Simulation summary

Formula, Space group, Theory, Energy of formation [eV per atom], lab value
Ba2Ge3AsF2, P4mm, PBEsol, -1.7, -
Zr3P, I-4, r2SCAN, -0.9, -
Tb2W2C3, C2/m, r2SCAN, -0.4, -
Ni4AcLaP4, Cmmm, r2SCAN, -1.0, -
In4HgPd5, R-3m, PBEsol, -0.5, -
Cs3LaCl6, Fm-3m, r2SCAN+rVV10, -2.5, -
TbSc4S5, R-3m, r2SCAN, -2.1, -
AgO, P42/mmc, r2SCAN, -0.2, AgO (P21/c): formation enthalpy -0.0629 eV/atom (298 K)
AlCu3, P63/mmc, r2SCAN, -0.2, AlCu3 (phase not stated): formation enthalpy -16.8 kcal/mol (298 K)
InTi3H3, Pm-3n, r2SCAN, -0.5, -
Zn2HgRu, Fm-3m, r2SCAN, 0.2, -
D0a Ni3Ta, -, r2SCAN, -0.3, -